Computed values

According to r2SCAN meta-GGA, BaSr2Zn3Sn3 (P-6m2, no. 187) has a net moment of 0.0 μB/atom.
According to PBEsol+DMFT at 600 K, paramagnetic, BaSrVO4 (P4/nmm) (double counting: following, kelvin: 600) has a paramagnet's gap by DMFT of 0.0 eV, a mass enhancement by DMFT of 4.4, an electronic heat capacity coefficient γ by DMFT, per formula unit of 30.0 mJ/(mol K²), a paramagnet's largest lasting local moment along one axis by DMFT of 0.9 μB and a largest instantaneous local moment along one axis by DMFT of 1.56 μB.
At the r2SCAN meta-GGA level, TlRu2O4(PO4) (C2, no. 5) shows a density of 5.82 g/cm³ and a cohesive energy of 4.82 eV/atom.
At the DFT (PBE) level, HfOS (R3m, no. 160) shows a calculated least direct gap of 2.57 eV.